{"compound": "ZrTi2C3", "space_group": "P-3m1", "method": "r²SCAN", "interband part of Im ε(ω) at a photon energy of 0.5 eV": 33, "interband part of Im ε(ω) at a photon energy of 0.75 eV": 33, "interband part of Im ε(ω) at a photon energy of 1 eV": 26, "interband part of Im ε(ω) at a photon energy of 1.25 eV": 21, "interband part of Im ε(ω) at a photon energy of 1.5 eV": 19, "interband part of Im ε(ω) at a photon energy of 2 eV": 15}
{"compound": "Ca2Al3Ge", "space_group": "R-3m", "method": "r²SCAN", "interband part of Im ε(ω) at a photon energy of 3 eV": 16, "interband part of Im ε(ω) at a photon energy of 5 eV": 5.8}
{"compound": "cubic BaRuO3", "method": "r²SCAN", "interband part of Im ε(ω) at a photon energy of 0.5 eV": 3.6, "interband part of Im ε(ω) at a photon energy of 0.75 eV": 1.7, "interband part of Im ε(ω) at a photon energy of 1 eV": 0.88, "interband part of Im ε(ω) at a photon energy of 1.25 eV": 0.62, "interband part of Im ε(ω) at a photon energy of 1.5 eV": 0.58, "interband part of Im ε(ω) at a photon energy of 2 eV": 1.1}
{"compound": "BaCoAl4Si2", "space_group": "P4/mmm", "method": "r²SCAN", "interband part of Im ε(ω) at a photon energy of 0.5 eV": 50, "interband part of Im ε(ω) at a photon energy of 0.75 eV": 36, "interband part of Im ε(ω) at a photon energy of 1 eV": 28, "interband part of Im ε(ω) at a photon energy of 1.25 eV": 24, "interband part of Im ε(ω) at a photon energy of 1.5 eV": 20, "interband part of Im ε(ω) at a photon energy of 2 eV": 23}
{"compound": "LaCu6Al5", "space_group": "Fddd", "method": "r²SCAN", "interband part of Im ε(ω) at a photon energy of 3 eV": 15, "interband part of Im ε(ω) at a photon energy of 5 eV": 8.0}
{"compound": "Ni4Al3Si", "space_group": "P4/mmm", "method": "r²SCAN", "interband part of Im ε(ω) at a photon energy of 3 eV": 12, "interband part of Im ε(ω) at a photon energy of 5 eV": 8.9}
{"compound": "V2Ni9Ag", "space_group": "P4/mmm", "method": "r²SCAN", "interband part of Im ε(ω) at a photon energy of 3 eV": 15, "interband part of Im ε(ω) at a photon energy of 5 eV": 6.1}
{"compound": "LaYIn", "space_group": "I4mm", "method": "r²SCAN", "interband part of Im ε(ω) at a photon energy of 3 eV": 11, "interband part of Im ε(ω) at a photon energy of 5 eV": 5.6}
{"compound": "CrPt6Al", "space_group": "P4/mmm", "method": "r²SCAN", "interband part of Im ε(ω) at a photon energy of 3 eV": 16, "interband part of Im ε(ω) at a photon energy of 5 eV": 6.5}
{"compound": "YNi6Si4", "space_group": "P-6m2", "method": "r²SCAN", "interband part of Im ε(ω) at a photon energy of 0.5 eV": 69, "interband part of Im ε(ω) at a photon energy of 0.75 eV": 49, "interband part of Im ε(ω) at a photon energy of 1 eV": 26, "interband part of Im ε(ω) at a photon energy of 1.25 eV": 21, "interband part of Im ε(ω) at a photon energy of 1.5 eV": 16, "interband part of Im ε(ω) at a photon energy of 2 eV": 18}
{"compound": "ScHf2Zr4Ti", "space_group": "P4/mmm", "method": "r²SCAN", "interband part of Im ε(ω) at a photon energy of 0.5 eV": 64, "interband part of Im ε(ω) at a photon energy of 0.75 eV": 47, "interband part of Im ε(ω) at a photon energy of 1 eV": 39, "interband part of Im ε(ω) at a photon energy of 1.25 eV": 31, "interband part of Im ε(ω) at a photon energy of 1.5 eV": 26, "interband part of Im ε(ω) at a photon energy of 2 eV": 16}
{"compound": "YScCu2Ge2", "space_group": "P-3m1", "method": "r²SCAN", "interband part of Im ε(ω) at a photon energy of 0.5 eV": 27, "interband part of Im ε(ω) at a photon energy of 0.75 eV": 30, "interband part of Im ε(ω) at a photon energy of 1 eV": 35, "interband part of Im ε(ω) at a photon energy of 1.25 eV": 21, "interband part of Im ε(ω) at a photon energy of 1.5 eV": 24, "interband part of Im ε(ω) at a photon energy of 2 eV": 16}
{"compound": "Y4Ni2InSn4", "space_group": "C2/m", "method": "r²SCAN", "interband part of Im ε(ω) at a photon energy of 0.5 eV": 34, "interband part of Im ε(ω) at a photon energy of 0.75 eV": 29, "interband part of Im ε(ω) at a photon energy of 1 eV": 31, "interband part of Im ε(ω) at a photon energy of 1.25 eV": 24, "interband part of Im ε(ω) at a photon energy of 1.5 eV": 22, "interband part of Im ε(ω) at a photon energy of 2 eV": 19}
{"compound": "HfTaCAs", "space_group": "P63mc", "method": "r²SCAN", "interband part of Im ε(ω) at a photon energy of 3 eV": 13, "interband part of Im ε(ω) at a photon energy of 5 eV": 11}
{"compound": "YZrP2", "space_group": "P4/mmm", "method": "r²SCAN", "interband part of Im ε(ω) at a photon energy of 0.5 eV": 7.4, "interband part of Im ε(ω) at a photon energy of 0.75 eV": 4.0, "interband part of Im ε(ω) at a photon energy of 1 eV": 5.4, "interband part of Im ε(ω) at a photon energy of 1.25 eV": 6.9, "interband part of Im ε(ω) at a photon energy of 1.5 eV": 7.4, "interband part of Im ε(ω) at a photon energy of 2 eV": 7.4}
{"compound": "Y3Cu6Sn5", "space_group": "Immm", "method": "r²SCAN", "interband part of Im ε(ω) at a photon energy of 0.5 eV": 33, "interband part of Im ε(ω) at a photon energy of 0.75 eV": 31, "interband part of Im ε(ω) at a photon energy of 1 eV": 39, "interband part of Im ε(ω) at a photon energy of 1.25 eV": 36, "interband part of Im ε(ω) at a photon energy of 1.5 eV": 26, "interband part of Im ε(ω) at a photon energy of 2 eV": 21}